First-principles data

Calculations on intermetallic Ca₃NiPd (C2/m, #12) with DFT (r2SCAN) yield an integrated solar absorptance A_sol of an optically flat surface of 42 %, a localised surface plasmon Q factor (−ε1/ε2) for 633 nm light of 0.40, an optical reflectance for 633 nm light of 56 %, a visible light transmittance of a film 10 nm thick of 38 %, a variation of reflectance R with polarisation at 633 nm of 8 points and an imaginary part of the interband dielectric function averaged over 800–2500 nm of 30.6.
With r2SCAN with spin-orbit coupling, we obtain for chalcopyrite AgAlSe2 (I-42d) a spin-orbit split-off energy ΔSO (r2SCAN) of 0.192 eV, a VBM spin splitting (r2SCAN) of 30 meV, a Rashba spin-orbit coupling strength at the top of the valence band in r2SCAN of 0.35 eV Å, a fraction of the valence-band-edge spin texture along a single axis (r2SCAN) of 50 % and an overall uniaxial spin fraction at the valence band maximum in r²SCAN of 50 %.
With DFT (r2SCAN), we obtain for LaPt₂Si (lanthanum platinum silicide) (Cmcm, #63) a calculated density of 11.57 g cm⁻³, a decomposition energy (negative if stable) of -30 meV atom⁻¹, an E_coh of 6.22 eV per atom and a total DOS at the Fermi energy of 0.57 per eV per atom.
With DFT (r2SCAN), we obtain for Mg5ScAl7Si5N18 (P1) an ε∞ of 4.30, a frequency of the softest optical mode at the Brillouin-zone center of 148 1/cm, a maximum phonon frequency ω_max at Γ (with NAC) of 1013 1/cm and a mean polar phonon frequency of 480 1/cm.
With DFT (r2SCAN), we obtain for rock-salt TiN (Fm-3m) a frequency of the highest optical mode at q = 0 neglecting LO–TO splitting of 523 1/cm, a wavenumber of the softest optical phonon of 523 1/cm and an RMS phonon frequency of 370 1/cm.
Calculations on intermetallic UMoCo₂ (P222₁, #17) with DFT (r2SCAN) yield a mean atomic volume of 14 Å³/atom.
Calculations on LiCdPS4 (I-4) with TASK yield a theoretical Eg^dir − Eg (TASK) of 0.31 eV.
With r2SCAN+rVV10, we obtain for barium nitride hydride (R3̄m, #166) a theoretical band gap of 1.3 eV.
Calculations on intermetallic DyRhBi (F4̄3m, #216) with a learned potential, Reuss's bound at 300 K, on a structure that the potential relaxed and DFT didn't yield a Reuss-averaged bulk modulus BR at 300 K (ML potential) of 94.4 GPa.
Calculations on RhB (P63/mmc) with r2SCAN, for the best-conducting or the mean polarisation yield a threshold energy for interband transitions to give ε″ = 1 (most conductive or averaged polarisation) of 0.76 eV and a lowest plasmon energy for the most conductive or the average polarisation of 22.55 eV.
With hybrid DFT (HSE06), we obtain for BaBeSiO₄ (Cm, #8) a theoretical minimum vertical gap between the valence and conduction bands of 6.38 eV.
With hybrid DFT (HSE06), we obtain for Li₂CuAlAs₂ (lithium copper aluminum arsenide) (P4̄m2, #115) a theoretical minimum vertical gap between the valence and conduction bands of 1.40 eV.